Calculated properties

Within r²SCAN, a Ge atom occupying an Al lattice site in AlSBr in C2/m, No. 12 (substitution level 1/12) is found to have a net spin moment of the cell of 1 μB and a largest spin moment on one atom of 0.209 μB.
Within r²SCAN, NbWCo6 in P-6m2 is found to have a density of states within about 0.4 eV of the Fermi level of 0.830 states/eV per atom.
Within vdW-DF2, the (100) SrNi₂Si₂N surface in I4/mmm, No. 139 (9.5 Å thick) is found to have a density of states within about 0.2 eV of the Fermi level of 0.496 states/eV per atom.
Within r²SCAN+SOC, TiW₂NbO₈ in Cmm2, No. 35 is found to have a density of states within about 0.4 eV of the Fermi level of 0.316 states/eV per atom.
The (11-20) surface of Hg3Zn2Te5 in R3m (9.0 Å film) was studied in HISS, where its electron affinity equals 3.80 eV.
Within rev-vdW-DF2, TaSn2PtSe8 in P3m1 is found to have a density of states within about 0.4 eV of the Fermi level of 0.265 states/eV per atom.
Within MS1, a sheet of GeTe in R-3m (1 layer) is found to have an ionization potential of 4.39 eV.
Within r²SCAN+rVV10, a Mn atom occupying a Mg lattice site (site 1 of 2) in dimagnesium silicate (Mg₂SiO₄) in P3̄m1, No. 164 (substitution level 1/12) is found to have a net spin moment of the cell of 5 μB and a largest spin moment on one atom of 4.509 μB.